DFT results

compound  space group  system  theory  remark  me* [m₀]  experiment
orthorhombic Ti2ZrBa3O9  Pmm2  -1% uniaxial strain along [001]  DFT-PBEsol  -  0.71  -
SbSeI  Pnma  -  PBE+D3(BJ)  -  0.26  -
monoclinic ordered Sn0.625Ge0.375O  Cm  at 0.5 GPa  r2SCAN+rVV10  -  0.39  -
rhombohedral NbTaLi2O6  R3  +2.4% biaxial strain in the (0001) plane  DFT (r2SCAN)  doubtful  1.35  -
monoclinic Mo3WS3Te5  Cm  -  optB88-vdW  -  0.65  -
orthorhombic SnHfSi2O8  Immm  -  PBE+U  -  0.35  -
rhombohedral Zn6Se5Te  R3  -  PW91  -  0.11  -
MgGeO3 ilmenite  -  -  GLLB-SC  -  0.41  -
monoclinic SnPbBr2I2  Pm  +0.8% biaxial strain in the (001) plane  rev-vdW-DF2  -  0.42  -
cubic ordered AgBr0.75Cl0.25  Pm-3m  -  revPBE  -  0.22  -
monoclinic ordered ZnTe0.75S0.25  Cm  +3% uniaxial strain along [010], other dimensions held  DFT-PBEsol  -  0.11  -
Y2ZnO4  R3m  -  DFT-PBE  -  0.39  -
rhombohedral ordered Al0.5Ga1.5O3  R3  +2% biaxial strain in the (0001) plane, other dimensions held  DFT-PBE  -  0.24  -
Mg3Zn4O7  R3m  +1% biaxial strain in the (11-20) plane  DFT-PBE  -  0.24  -
Li4Nb3Mn3Te2O16  Cm  +2.4% uniaxial strain along [010]  DFT (r2SCAN)  not the ground state  2.33  -
SnZnO2  C2/m  -  DFT (LDA)  doubtful: the gap is so narrow that the bands may be inverted  0.14  -
monoclinic Ti3GeO8  Cm  +3% biaxial strain in the (100) plane, other dimensions held  GFN1-xTB (tight binding)  doubtful: it relaxed to a cell whose proportions differ from the given one's by over 8%  2.01  -
BaPbZr2O6  Pmm2  -  DFT-PBE  -  0.69  -
tetragonal TaScCa2O6  P4/mmm  -  DFT-PBE  doubtful  0.44  -
trigonal ordered MoSe1.25Te0.75  P3m1  -  PBE+D3(BJ)  -  0.58  -
cubic RbCl  Pm-3m  -  GLLB-SC  -  0.41  RbCl (phase not stated): electron mass 1.03 m_e (polaron mass, at 5 K or lower, cyclotron resonance)
tetragonal BiNaS2  I41/amd  -  DFT (r2SCAN)  -  0.16  -
rhombohedral AlScLa2O6  R-3  +2% biaxial strain in the (0001) plane, other dimensions held  DFT-PBEsol  doubtful  2.25  -
trigonal K3B2Nb3O12  P31m  +1.6% biaxial strain in the (0001) plane  DFT-PBEsol  -  0.54  -